Simulation summary

Q: What does r²SCAN give for ZnS (space group P3m1)?
A: The max. longitudinal piezo coefficient e is 0.16 C m⁻², the maximum longitudinal piezoelectric strain constant is 1.6 pC/N, the largest shear piezoelectric strain coefficient is 2.8 pC/N, the magnitude of the hydrostatic piezoelectric coefficient dh is 0.1 pC/N, the maximum longitudinal g coefficient is 21.0 mV m/N and the highest electromechanical coupling constant K² (thickness mode) is 0.2 %.

Task: estimate the r2SCAN+rVV10 and r2SCAN result for WMoSe4 (space group P-6m2).
Answer: max. longitudinal piezo coefficient e 0.09 C m⁻², maximum longitudinal piezoelectric strain constant 0.6 pC/N, largest shear piezoelectric strain coefficient 1.2 pC/N, magnitude of the hydrostatic piezoelectric coefficient dh 0.0 pC/N, maximum longitudinal g coefficient 4.3 mV m/N and highest electromechanical coupling constant K² (thickness mode) 0.0 %

Q: What does r2SCAN+rVV10 and r2SCAN give for ZnGa₂Te₃Se (space group P1)?
A: The max. longitudinal piezo coefficient e is 0.09 C m⁻², the maximum longitudinal piezoelectric strain constant is 1.7 pC/N, the largest shear piezoelectric strain coefficient is 3.4 pC/N, the magnitude of the hydrostatic piezoelectric coefficient dh is 0.3 pC/N, the maximum longitudinal g coefficient is 17.1 mV m/N and the highest electromechanical coupling constant K² (thickness mode) is 0.1 %.

Q: What does r2SCAN+rVV10 and r2SCAN give for AgCuAl₂Te₄ (space group I4̄)?
A: The max. longitudinal piezo coefficient e is 0.03 C m⁻², the maximum longitudinal piezoelectric strain constant is 0.5 pC/N, the largest shear piezoelectric strain coefficient is 1.5 pC/N, the magnitude of the hydrostatic piezoelectric coefficient dh is 0.0 pC/N, the maximum longitudinal g coefficient is 5.9 mV m/N and the highest electromechanical coupling constant K² (thickness mode) is 0.0 %.